DFT results

Crystal  Symmetry  System  Functional  Remark  Result
Pb5HgS3Te3  P3m1  -  r2SCANh  -  calculated minimum direct band gap 1.287 eV; median optical transition energy E_med 2.891 eV
GeMoN4Na2  I-4, tetragonal  -  PBEsol  -  V/N 14 Å³/atom
Mn3Co3Ni2  Immm  +1% biaxial strain in the (100) plane  r2SCAN  -  density of states N(E) averaged over approximately E_F ± 0.2 eV 1.057 states/eV per atom; electron spin polarization in an energy window around E_F 6.81 %; largest local magnetic moment (spin contribution) 3.178 μ_B
CdPbSe6Sn4  P2/m, monoclinic  -  PBEsol  -  V/N 26 Å³/atom
AsLiSSe  Cm, monoclinic  +0.5% equibiaxial strain in (100)  PBEsol  -  directionally averaged hole effective mass (harmonic mean) 0.223 m₀; median optical transition energy E_med 1.135 eV
AuPt2Te6  P-31m, trigonal  -  OFR2  -  density of states N(E) averaged over approximately E_F ± 0.2 eV 0.479 states/eV per atom
BiGe2SbTe6  Cm, monoclinic  -  PBEsol  -  V/N 29 Å³/atom
PdSe6Ta2  C2/m, monoclinic  -  r2SCAN+D3(BJ)  -  E_form -0.7 eV/atom
PdSeSi  Pca2_1, orthorhombic  lattice parameters set to PdSiS values  r2SCAN  -  compression modulus 175 GPa
Cd2PbSe4Sn  Pmmm, orthorhombic  -  SevenNet-l3i5 (machine-learned potential)  -  compression modulus 53 GPa
CuPdNi2Al2  Amm2  -  MACE-MPA-0 (machine-learned potential)  -  G_H 60.34 GPa; modulus of elasticity (Hill average) 159.4 GPa; polycrystalline Poisson's ratio ν (Hill average) 0.321; longitudinal wave speed c_L in a polycrystal 5.552 km/s; aggregate shear-wave velocity V_S 2.852 km/s; Debye temperature Θ_D from the average sound velocity 407.2 K
C6H14N8NiO2  P2_1/c, monoclinic  at p = 8 GPa  mTASK  doubtful  directionally averaged hole effective mass (harmonic mean) 3.532 m₀